Calculated properties

electron-induced loss of a singly charged hydrogen cation from gas-phase CHBr2 leaving neutral CBr2 and 2 free electrons / ωB97M-V//ωB97X-D3(BJ) (remark: not checked against measurements) / thermodynamic threshold (T = 0 K) 17.18 eV
dissociative electron attachment to gas-phase In(AsH3) giving In⁻ + AsH3 / CCSD(T)//ωB97X-D3(BJ) (remark: not checked against measurements; an atom's spin-orbit lowering may be too small) / thermodynamic threshold (T = 0 K) -0.32 eV
gas-phase DI channel e⁻ + InH2I → 2e⁻ + InH2⁺ + I / r2SCAN-D4//ωB97X-D3(BJ) (remark: not checked against measurements) / thermodynamic threshold (T = 0 K) 9.83 eV
the gas-phase dissociative ionization e⁻ + InMe(vinyl) → InMe⁺ + C2H3 + 2 e⁻ / r2SCAN-D4//ωB97X-D3(BJ) (remark: not checked against measurements) / thermodynamic threshold (T = 0 K) 8.66 eV